Br2CdCl6Na6 in Fm-3m by r2SCAN+rVV10 shifted to the HSE06 gap => refractive index in the long-wavelength limit 1.64, ε_inf 2.70, 589 nm refractive index 1.67, Abbe no. 43, photon energy at which the direct absorption coefficient reaches 1 μm⁻¹ 5.72 eV, theoretical absorption onset relative to the band gap 0.15 eV
F8Li2SrU in I-4 by r2SCAN+U shifted to the HSE06 gap => refractive index in the long-wavelength limit 1.50, ε_inf 2.26, 589 nm refractive index 1.51, long-wavelength birefringence 0.025, birefringence value (Δn) at λ = 589 nm 0.027, Abbe no. 77